DFT results

* Ge2Si9C in Cm, neutral Si vacancy (site 5 of 5), 36-atom cell, from the pure elements: DFT (LDA) (remark: doubtful: it includes the strain energy of another functional's geometry) ΔEf 2.4 eV